formula	space group	case	theory	result
Zr₂HfLuN	#123	-	mBEEF	calculated band-gap energy 0.00 eV
VPd5Zn	P4/mmm	-	r2SCAN	enthalpy of formation -0.27 eV atom⁻¹
InTaMg₂	#123	-	PET-OMat-S (machine-learned potential)	enthalpy of formation 0.20 eV atom⁻¹
RhLi₃O₄	#65	+2% equibiaxial strain in (010), other strain components zero	r2SCAN+D3(BJ)	magnetic moment per atom 0.00 μB/atom